DFT results

Q: What does r²SCAN on HSE06 geometries give for an O vacancy in polar orthorhombic hafnium(IV) oxide (space group Pca2₁) (charge +1, spin 1/2, on the O site with 3 Hf at a mean 2.10 Å, about C1 symmetry, nucleus: O with 3 Hf at 2.05 to 2.14 Å, 3.24 Å from the atom with the most spin, mean of 2 alike) (remark: the electron may be partly the host's own)?
A: The oxygen-17 quadrupole coupling constant (QCC) is 1.09 MHz and the Voronoi spin population of the atom is 0.048 electrons.

Task: estimate the DD-PBE0 on HSE06 geometries result for interstitial C in α-Al2O3 (space group R-3c) (charge +1, spin 1/2, about C1 symmetry, nucleus: O with 4 Al at 1.86 to 1.91 Å, 2.36 Å from the atom with the most spin) (remark: this charge is never the stable one; the sign means little, as η is near 1).
Answer: oxygen-17 quadrupole coupling constant (QCC) 2.96 MHz